Calculated properties

Formula; Case; Functional; Remark; Log10 of the uptake rate on Mo(110) over that on nitrided HfO2 (250 °C); Log10 of the uptake rate on Mo(110) over that on nitrided HfO2 (400 °C); Log10 of the uptake rate on Mo(110) over that on nitrided HfO2 (550 °C)
bare Mo(110) versus aminated monoclinic HfO2(001), with 3.8 bridging NH2 and 3.8 bridging OH per nm²; initial uptake of MoCl5 with no inhibitor, precursor at 10 Pa; transition-state theory on rev-vdW-DF2//r²SCAN+rVV10 (no better than guessing on published processes); "this method missed its lab check on sticking probabilities; first steps on ideal surfaces, not a film's selectivity; the slab has a lower form; this approach missed its lab check on selectivity; uptake on Mo(110) may be too high"; 0.0; 0.0; 0.1